compound	space group	system	theory	remark	result
Ta2N	P-31m	Hf on Ta's site	DFT-r2SCAN	-	Bader charge of Hf 1.44 e; magnetic moment of Hf 0 μB; relaxation volume 2.3 Å³; shortest Hf-N distance 2.19 Å
InAl3P4	P-43m	C in an interstitial position (C_i), ordered alloy	DFT-HSE06	a lower state may be missing; this method missed its lab check on levels	emission width at 300 K (hole capture at charge 0) 0.26 eV
the reaction Hf(CH3O)* → Hf* + CH3O* on Hf/N-terminated HfN(100)	-	-	optB88-vdW//rev-vdW-DF2	this method puts whole depositions too far uphill	reaction energy (each species adsorbed separately) 0.77 eV
an O vacancy with 2 N in place of 2 O beside it near the interface of amorphous HfO2 on amorphous In2O3	-	1.0 Å into the amorphous HfO2 from interface 1	TASK	one site in one model; one charge is only metastable; involves a charge at which two N have bonded as N2 or its anion; the defect moves or rebonds away from this site; a nearby site is lower; a lower state of another sort isn't counted; includes a wider rearrangement of the stack; an unsure charge correction; its depth differs with its charge; the same calculation in HSE06 missed its lab check	transition level above valence band of amorphous In2O3 (+5/+4) 3.36 eV